Within DFT-HSE06, Ru3Ni3Ge2Si2 (Cm) ((010) in-plane biaxial strain of +0.5%) is found to have a theoretical E_gap of 0.00 eV.
Within SevenNet-l3i5 (machine-learned potential), HfTi2N (Cmmm) is found to have an average volume per atom of 15.0 A^3/atom.
Mg2HfZrRh2Ga2 (P-4m2) (P-4m2-ordered, unlike-pair fraction 67%) was studied in DFT-PBEsol, where its electronic density of states near the Fermi level (within about 0.4 eV) equals 0.542 states/eV per atom and its relative energy vs. the P-4m2 ordering with 100% heteroatomic pairs equals 49.76 meV atom⁻¹.
Within DFT-HSE06, Mn16PbGe (C2/m) is found to have an average volume per atom of 11.1 A^3/atom.
Bi3AsS3 (P2_1/m) was studied in DFT-r2SCAN, where its average volume per atom equals 28.1 A^3/atom.
Zr6OsNi (I4/mmm) was studied in DFT-r2SCAN, where its density equals 8.258 g cm⁻³, its average distance from each atom to its closest neighbor equals 2.895 Å, its cell parameter a equals 4.624 Å, its lattice constant c equals 14.97 Å and its mean bond length between the Os site and its 8 nearest neighbours equals 2.811 Å.
anticotunnite Li2O (under 12 GPa) was studied in DD-RSH-CAM, where its theoretical min. direct gap equals 10.83 eV.
Within DFT-HSE06, Sr2TiRuO6 (Fm-3m) is found to have an electronic density of states near the Fermi level (within about 0.2 eV) of 0.170 states/eV per atom, a spin polarization around the Fermi energy of -100 % and a largest local magnetic moment (spin contribution) of 1.301 μ_B.